{"formula": "ruthenium monosilicide (RuSi)", "sg": "Pm-3m", "case": "under uniaxial compression along [100], all other stress components relaxed", "xc": "r²SCAN", "deformation energy (0.8% compressive strain) [meV per atom]": 1.2, "deformation energy (2% compressive strain) [meV per atom]": 7.8, "deformation energy (4% compressive strain) [meV per atom]": 33.1, "deformation energy (6% compressive strain) [meV per atom]": 78.6, "deformation energy (8% compressive strain) [meV per atom]": 147.3, "deformation energy (10% compressive strain) [meV per atom]": 241.1}
{"formula": "Ru2Al3", "sg": "I4/mmm", "case": "Os2Al3 structure, under uniaxial tensile stress along [110]", "xc": "r²SCAN", "remark": "past the first instability in r2SCAN", "strain energy at 10% tensile strain [meV per atom]": 111.3, "strain energy at 12.5% tensile strain [meV per atom]": 164.1, "strain energy at 15% tensile strain [meV per atom]": 222.6, "strain energy at 17.5% tensile strain [meV per atom]": 285.3, "strain energy at 20% tensile strain [meV per atom]": 350.8, "strain energy at 22.5% tensile strain [meV per atom]": 418.0}
{"formula": "hafnium disulphide (HfS2)", "sg": "P-3m1", "case": "1T, tensile strain along [0001] with all other stresses allowed to relax", "xc": "r2SCAN+rVV10", "strain energy at 1% tensile strain [meV per atom]": 0.2, "strain energy at 2.5% tensile strain [meV per atom]": 1.3, "strain energy at 5% tensile strain [meV per atom]": 4.7, "strain energy at 7.5% tensile strain [meV per atom]": 9.3, "strain energy at 8.8% tensile strain [meV per atom]": 11.8, "strain energy at 10% tensile strain [meV per atom]": 14.3}
{"formula": "cadmium selenide (CdSe)", "sg": "P6_3mc", "case": "wurtzite-type, stretched along [10-10] with transverse and shear stresses relaxed to zero", "xc": "r²SCAN", "strain energy at 22.5% tensile strain [meV per atom]": 166.7}
{"formula": "nickel germanide (NiGe)", "sg": "Pnma", "case": "MnP-type phase, lattice parameters b < a < c, shear deformation in the (101)[010] system with relaxation of the other stresses", "xc": "r²SCAN", "E_strain at shear strain γ = 1.4% [meV per atom]": 0.8, "E_strain at shear strain γ = 3.5% [meV per atom]": 4.9, "E_strain at shear strain γ = 7% [meV per atom]": 19.0, "E_strain at shear strain γ = 8.8% [meV per atom]": 28.6, "E_strain at shear strain γ = 10.5% [meV per atom]": 38.4}
{"formula": "tungsten carbide (WC)", "sg": "P-6m2", "case": "WC-type structure, under hydrostatic tension", "xc": "r²SCAN", "remark": "past the first instability in r2SCAN", "deformation energy at mean linear strain ε_m = 12% [meV per atom]": 1164.6, "deformation energy at mean linear strain ε_m = 14% [meV per atom]": 1491.7, "deformation energy at mean linear strain ε_m = 16% [meV per atom]": 1834.5, "deformation energy at mean linear strain ε_m = 18% [meV per atom]": 2187.4, "deformation energy at mean linear strain ε_m = 20% [meV per atom]": 2545.4}
{"formula": "strontium fluoride (SrF2)", "sg": "Fm-3m", "case": "fluorite lattice, pulled along [100], free to deform laterally and in shear", "xc": "r²SCAN", "remark": "past the first instability in r2SCAN", "strain energy at 47.5% tensile strain [meV per atom]": 953.2, "strain energy at 50% tensile strain [meV per atom]": 1038.8, "strain energy at 52.5% tensile strain [meV per atom]": 1125.6, "strain energy at 55% tensile strain [meV per atom]": 1213.2, "strain energy at 57.5% tensile strain [meV per atom]": 1301.5, "strain energy at 60% tensile strain [meV per atom]": 1390.0}
{"formula": "NiSi2", "sg": "Fm-3m", "case": "fluorite-type structure, in shear on (111) along [11-2], other stresses relaxed", "xc": "r²SCAN", "E_strain at shear strain γ = 1.4% [meV per atom]": 0.3, "E_strain at shear strain γ = 3.5% [meV per atom]": 2.0, "E_strain at shear strain γ = 7% [meV per atom]": 7.8, "E_strain at shear strain γ = 10.5% [meV per atom]": 17.9, "E_strain at shear strain γ = 14% [meV per atom]": 33.0, "E_strain at shear strain γ = 17.5% [meV per atom]": 55.2}
{"formula": "AlP", "sg": "F-43m", "case": "in shear on (111) along [1-10], other stresses relaxed", "xc": "r²SCAN", "E_strain at shear strain γ = 1.4% [meV per atom]": 0.5, "E_strain at shear strain γ = 3.5% [meV per atom]": 3.3, "E_strain at shear strain γ = 7% [meV per atom]": 13.0, "E_strain at shear strain γ = 10.5% [meV per atom]": 29.0, "E_strain at shear strain γ = 14% [meV per atom]": 50.7, "E_strain at shear strain γ = 17.5% [meV per atom]": 77.6}
{"formula": "AuSn", "sg": "P63/mmc", "case": "NiAs-type structure, in shear on (0001) along [1-100], other stresses relaxed", "xc": "r²SCAN", "E_strain at shear strain γ = 14% [meV per atom]": 32.9, "E_strain at shear strain γ = 17.5% [meV per atom]": 45.0}
{"formula": "tantalum metal (Ta)", "sg": "Im-3m", "case": "under [110] uniaxial tensile stress", "xc": "r²SCAN", "remark": "past the first instability in r2SCAN", "strain energy at 7.5% tensile strain [meV per atom]": 52.2}
{"formula": "ZnS", "sg": "F-43m", "case": "in shear on (111) along [11-2], other stresses relaxed", "xc": "r²SCAN", "E_strain at shear strain γ = 1.4% [meV per atom]": 0.3, "E_strain at shear strain γ = 3.5% [meV per atom]": 1.9, "E_strain at shear strain γ = 7% [meV per atom]": 7.5, "E_strain at shear strain γ = 10.5% [meV per atom]": 16.3, "E_strain at shear strain γ = 14% [meV per atom]": 27.7, "E_strain at shear strain γ = 17.5% [meV per atom]": 41.6}
{"formula": "rhodium aluminide (RhAl)", "sg": "Pm-3m", "case": "fully relaxed (110)[1-11] shear deformation", "xc": "r²SCAN", "E_strain at shear strain γ = 21% [meV per atom]": 128.1, "E_strain at shear strain γ = 24.5% [meV per atom]": 166.5, "E_strain at shear strain γ = 28% [meV per atom]": 207.2, "E_strain at shear strain γ = 31.5% [meV per atom]": 248.4}
{"formula": "BeO", "sg": "P63mc", "case": "wurtzite structure, in tension along [10-10], other stresses relaxed", "xc": "r²SCAN", "strain energy at 1% tensile strain [meV per atom]": 0.9, "strain energy at 2.5% tensile strain [meV per atom]": 5.3, "strain energy at 5% tensile strain [meV per atom]": 20.7, "strain energy at 7.5% tensile strain [meV per atom]": 44.9, "strain energy at 10% tensile strain [meV per atom]": 76.5, "strain energy at 12.5% tensile strain [meV per atom]": 113.6}
{"formula": "niobium trialuminide (NbAl3)", "sg": "I4/mmm", "case": "D0₂₂, strain along the (110) normal only, in-plane cell frozen", "xc": "r²SCAN", "strain energy at 1.2% tensile strain [meV per atom]": 2.3, "strain energy at 3% tensile strain [meV per atom]": 13.5, "strain energy at 6% tensile strain [meV per atom]": 49.6, "strain energy at 9% tensile strain [meV per atom]": 102.6, "strain energy at 12% tensile strain [meV per atom]": 167.9, "strain energy at 15% tensile strain [meV per atom]": 241.8}
{"formula": "silicon (Si)", "sg": "P6_3/mmc", "case": "hexagonal-diamond structure, in shear on (0001) along [1-100], other stresses relaxed", "xc": "r²SCAN", "E_strain at shear strain γ = 1.4% [meV per atom]": 0.7, "E_strain at shear strain γ = 3.5% [meV per atom]": 4.2, "E_strain at shear strain γ = 7% [meV per atom]": 16.6, "E_strain at shear strain γ = 10.5% [meV per atom]": 37.2, "E_strain at shear strain γ = 14% [meV per atom]": 65.6, "E_strain at shear strain γ = 17.5% [meV per atom]": 101.0}